DFT results

crystal & space group & system & functional & remark & result \\
\hline
delafossite AgAlO2 & R-3m & As substituting for Al, 1 in 16 & hybrid DFT (HSE06) & - & substitution energy 7.1 eV \\
HfO$_3$Ra & Pm$\bar{3}$m, no. 221 & neutral Ra-on-Hf antisite defect (RaHf), 35 atoms per supercell, pure elements as reference & hybrid DFT (HSE06) & doubtful: it includes the strain energy of another functional's geometry & formation energy 12.8 eV \\
Cl$_3$KTc & Cc, no. 9 & - & DFT (r2SCAN) & - & lattice constant a 8.380 Å; lattice constant b 14.02 Å; lattice constant c 8.799 Å \\
iron monoaluminide (FeAl) & Imma, no. 74 & (010) slab, film 8.0 angstroms in thickness & r²SCAN+rVV10 & - & net magnetic moment 1.2 μB per atom \\
dittmarite-type KH$_2$MnPO$_5$(100) surface & - & 11.3 Å thick film & rSCAN & not the ground state & electron affinity 1.7 eV \\
CsFeGaF6 & P312 & neutral F vacancy, 27-atom cell & r²SCAN+rVV10 & doubtful & computed widest gap near the Fermi level 0.944 eV \\
As$_3$TaW(100) slab & C2/m, no. 12 & film 16.6 angstroms in thickness & DFT (PBEsol) & - & work function 5.0 eV \\
Nb$_2$PdSi$_2$(100) slab & P4/mbm, no. 127 & film 19.1 angstroms in thickness & hybrid DFT (HSE06) & - & computed band gap 0.0 eV \\
NiO$_8$Pt$_3$ & P$\bar{3}$m1, no. 164 & - & vdW-DF-C09 & - & formation energy -0.8 eV per atom \\
Ta6FeGa2 & P-62m & - & DFT (PBEsol) & - & formation energy -0.2 eV per atom \\
Au$_2$BaMgZn$_2$ & C2/m, no. 12 & neutral O interstitial ($\mathrm{O_{i}}$), 24-site supercell & MS-B86bl & - & density of states within about 0.4 eV of the Fermi level 0.364 states/eV per atom \\
Ag$_3$I$_4$Li & I$\bar{4}$2m, no. 121 & neutral Li self-interstitial ($\mathrm{Li_{i}}$), 32 atoms per supercell, pure elements as reference & SevenNet-l3i5 (machine-learned potential) & - & formation energy -1.2 eV \\